Calculations on ordered Ba0.5Sr0.5TiO3 in Fm-3m with PBE (remark: doubtful: it includes the strain energy of another functional's geometry) yield an energy of formation of -3.09 eV per atom.
Calculations on Ti2GaAs3 in P-6m2 with PET-OMAD-S (machine-learned potential) yield an energy of formation of -0.55 eV per atom.
With PBEsol, we obtain for Sc3In2N5 in C2/m an energy of formation of -1.16 eV per atom.
With PBEsol, we obtain for SrPbZrTiO6 in I-4 (remark: doubtful: it includes the strain energy of another functional's geometry) an energy of formation of -2.86 eV per atom.